1. ZrO2 in the polar orthorhombic Pca2_1 phase, σij = 0 for all components: r2SCAN+rVV10 average Bader charge per Zr atom 2.69 e, average Bader charge per O atom -1.35 e